[r2SCAN, with independent particles] Tc3Ge [P63/mmc]: film k at 193 nm = 2.61, index of refraction of the film at 193 nm = 1.53, absorber thickness for OD = 3 at λ = 193 nm = 41 nm